First-principles data

Compound, Symmetry, Case, Functional, Remark, E_vac − EF [eV]
CoPt2Pd, R-3m, "(11-20) surface, 5.4 Å film", hybrid DFT (HSE06), -, 5.03
Au₂CuIn (100) surface, "I4/mmm, No. 139", 4.2 Å film, BEEF-vdW, doubtful, 4.47